First-principles data

the gas-phase reaction TeI2 + NH3 → TeI(NH2) + HI by transition-state theory on r2SCAN-D4//ωB97M-V (remark: not checked against measurements; the saddle lies below the separated products; the barrier from the reactants' complex may be much higher) => log10 of the reaction frequency per molecule (s⁻¹) in 100 Pa of co-reactant at 200 °C -4.3, log10 of the reaction frequency per molecule (s⁻¹) in 100 Pa of co-reactant at 300 °C -3.2, log10 of the reaction frequency per molecule (s⁻¹) in 100 Pa of co-reactant at 400 °C -2.4
gas-phase reaction Zr(OMe)4 + H2S → Zr(OMe)3(SH) + MeOH by transition-state theory on CCSD(T)//PBE0-D3(BJ) (remark: not checked against measurements; the saddle lies below the separated products; the barrier from the reactants' complex may be much higher) => log10 of the reaction frequency per molecule (s⁻¹) in 100 Pa of co-reactant at 200 °C 1.1, log10 of the reaction frequency per molecule (s⁻¹) in 100 Pa of co-reactant at 300 °C 1.5, log10 of the reaction frequency per molecule (s⁻¹) in 100 Pa of co-reactant at 400 °C 1.8
the gas-phase reaction SiMe3(NHSiMe3) + NH3 → SiMe2(NH2)(NHSiMe3) + CH4 by transition-state theory on PBE0-D3(BJ) (remark: not checked against measurements; the barrier from the reactants' complex may be much higher) => log10 of the reaction frequency per molecule (s⁻¹) in 100 Pa of co-reactant at 200 °C -19.6, log10 of the reaction frequency per molecule (s⁻¹) in 100 Pa of co-reactant at 300 °C -15.8, log10 of the reaction frequency per molecule (s⁻¹) in 100 Pa of co-reactant at 400 °C -13.1
gas-phase reaction WH6 + NH3 → WH5(NH2) + H2 by transition-state theory on PBE0-D3(BJ) (remark: not checked against measurements; the reactants first form a complex; the barrier from the reactants' complex may be much higher) => log10 of the reaction frequency per molecule (s⁻¹) in 100 Pa of co-reactant at 200 °C 4.2, log10 of the reaction frequency per molecule (s⁻¹) in 100 Pa of co-reactant at 300 °C 4.0, log10 of the reaction frequency per molecule (s⁻¹) in 100 Pa of co-reactant at 400 °C 3.9
the gas-phase reaction Ru(EtCp)Me(CO)2 + SiH4 → Ru(EtCp)H(CO)2 + SiH3Me by transition-state theory on r2SCAN-D4//PBE0-D3(BJ) (remark: not checked against measurements; oxidative addition wasn't searched) => log10 of the reaction frequency per molecule (s⁻¹) in 100 Pa of co-reactant at 200 °C -19.4, log10 of the reaction frequency per molecule (s⁻¹) in 100 Pa of co-reactant at 300 °C -15.6, log10 of the reaction frequency per molecule (s⁻¹) in 100 Pa of co-reactant at 400 °C -12.9
gas-phase reaction In(OiPr)3 + H2O → In(OH)(OiPr)2 + iPrOH by transition-state theory on r2SCAN-D4//PBE0-D3(BJ) (remark: not checked against measurements; the saddle lies below the separated products; the reactants first form a complex; the barrier from the reactants' complex may be much higher; at the collision or kT/h limit) => log10 of the reaction frequency per molecule (s⁻¹) in 100 Pa of co-reactant at 300 °C 6.9, log10 of the reaction frequency per molecule (s⁻¹) in 100 Pa of co-reactant at 400 °C 6.9
gas-phase reaction InMe2(OiPr) + H2O → InMe2(OH) + iPrOH by transition-state theory on PBE0-D3(BJ) (remark: not checked against measurements; the saddle lies below the separated products; the reactants first form a complex; the barrier from the reactants' complex may be much higher; at the collision or kT/h limit) => log10 of the reaction frequency per molecule (s⁻¹) in 100 Pa of co-reactant at 300 °C 6.9
gas-phase reaction ReO3Me + HF → ReO3F + CH4 by transition-state theory on ωB97M(2)//PBE0-D3(BJ) (remark: not checked against measurements; the barrier from the reactants' complex may be much higher) => log10 of the reaction frequency per molecule (s⁻¹) in 100 Pa of co-reactant at 200 °C -11.8, log10 of the reaction frequency per molecule (s⁻¹) in 100 Pa of co-reactant at 300 °C -9.2, log10 of the reaction frequency per molecule (s⁻¹) in 100 Pa of co-reactant at 400 °C -7.5
gas-phase reaction Hf(NMe2)4 + NH3 → Hf(NH2)(NMe2)3 + HNMe2 by transition-state theory on CCSD(T)//PBE0-D3(BJ) (remark: not checked against measurements; the barrier from the reactants' complex may be much higher) => log10 of the reaction frequency per molecule (s⁻¹) in 100 Pa of co-reactant at 200 °C 0.1, log10 of the reaction frequency per molecule (s⁻¹) in 100 Pa of co-reactant at 300 °C 0.4, log10 of the reaction frequency per molecule (s⁻¹) in 100 Pa of co-reactant at 400 °C 0.7
gas-phase reaction Ta(NMe2)5 + H2O → Ta(NMe2)4(OH) + HNMe2 by transition-state theory on ωB97M(2)//PBE0-D3(BJ) (remark: not checked against measurements; the reactants first form a complex; the barrier from the reactants' complex may be much higher) => log10 of the reaction frequency per molecule (s⁻¹) in 100 Pa of co-reactant at 200 °C 3.1, log10 of the reaction frequency per molecule (s⁻¹) in 100 Pa of co-reactant at 300 °C 2.8, log10 of the reaction frequency per molecule (s⁻¹) in 100 Pa of co-reactant at 400 °C 2.7
gas-phase reaction Rh(iPr-amd)(cod) + NH3 → Rh(NH2)(cod) + HiPr-amd, cod: 1,5-cyclooctadiene, iPr-amd: N,N'-diisopropylacetamidinato by transition-state theory on ωB97M-V//PBE0-D3(BJ) (remark: not checked against measurements; the saddle lies below the separated products; the barrier from the reactants' complex may be much higher) => log10 of the reaction frequency per molecule (s⁻¹) in 100 Pa of co-reactant at 200 °C -5.4, log10 of the reaction frequency per molecule (s⁻¹) in 100 Pa of co-reactant at 300 °C -2.7, log10 of the reaction frequency per molecule (s⁻¹) in 100 Pa of co-reactant at 400 °C -0.7
gas-phase reaction Sn(OiPr)4 + H2O → Sn(OH)(OiPr)3 + iPrOH by transition-state theory on r2SCAN-D4//PBE0-D3(BJ) (remark: not checked against measurements; the saddle lies below the separated products; the reactants first form a complex; the barrier from the reactants' complex may be much higher) => log10 of the reaction frequency per molecule (s⁻¹) in 100 Pa of co-reactant at 200 °C 4.9, log10 of the reaction frequency per molecule (s⁻¹) in 100 Pa of co-reactant at 300 °C 4.5, log10 of the reaction frequency per molecule (s⁻¹) in 100 Pa of co-reactant at 400 °C 4.3